DFT results

Compound, Symmetry, System, Functional, Remark, Theoretical energy gap between occupied and unoccupied states [eV], Total spin moment per cell [μB], Highest spin moment of any atom [μB]
SnGe₂C, "P-6m2, #187", "neutral V_{Ge} (next to 1 C), supercell of 32 atoms", HSE06, "doubtful: the moment doesn't fit the electron count, so bands are partly filled on this k-mesh", 0.000, 1, 0.379
M'-yttrium orthotantalate, "P2/c, #13", "Na_{Y}, substituted fraction x = 1/4", DD-r²SCANH, -, 0.000, 2, 0.511